DFT (PBEsol) run on V3Mn2Co (space group P4/mmm, tetragonal) finished: electronic density of states near the Fermi level (within about 0.4 eV) = 0.811 states/eV per atom, near-E_F spin polarization = 25.93 %, maximum spin magnetic moment on a single atom = 1.102 μB